DFT results

Within PBEsol, Se substituting for P (Se_P) in tetragonal LaPPd5 in P4/mmm (substitution level 1/4) is found to have a D(E) averaged from about 0.4 eV below to about 0.4 eV above EF of 0.372 states/eV per atom.
Within HISS, Te substituting for Se (Te_Se) in monoclinic AsP2SeY4 in P2/m (substitution level 1/4) is found to have a D(E) averaged from about 0.4 eV below to about 0.4 eV above EF of 0.198 states/eV per atom.